Computed values

When a neutral Ge monovacancy in NaGeCl3 in R3c (30-atom cell) is calculated with DFT (r2SCAN), the mean radial displacement of the defect's first coordination shell (positive outward) is 0.662 Å and the largest displacement magnitude among host-lattice atoms is 0.952 Å. We ran DFT (r2SCAN) on a neutral Zr-on-Ti antisite in MgZr2Ti in P4/mmm (36-atom cell) and found that its mean radial displacement of the defect's first coordination shell (positive outward) is 0.054 Å and its largest displacement magnitude among host-lattice atoms is 0.066 Å.